First-principles data

## Co (P63/mmc, hexagonal), free-standing (0001) nanofilm (thickness 1.19 nm), 6 atomic layers thick, top surface covered by an ordered chlorine overlayer at 9.6 atoms nm⁻², T = 300 K, current ∥ [11-20]
DFT-PBEsol results
remark: not checked against measurements; the adsorbed atoms are so close that they probably repel and overlap; for the clean film: a lower magnetic state may have been missed
ballistic conductance normalised by that of the bare film for the same transport direction: 0.800